Simulation summary

Compound	System	Method	Remark	Trap energy ET − EV for the +2/+1 transition, with respect to the a-InGa₃Zn₂O₈ valence band [eV]	Trap energy ET − EV for the +1/-1 transition, with respect to the a-InGa₃Zn₂O₈ valence band [eV]
Ga substituting for Hf near the a-HfO₂/a-InGa₃Zn₂O₈ interface	6.1 Å from interface 1 in a-HfO₂, coordinated by 7 O	TASK	one site in one model; the glass itself may hold the carrier; includes a wider rearrangement of the stack; involves a charge at which the stack's own anions bond to each other; the same calculation in HSE06 missed its lab check	0.61	0.76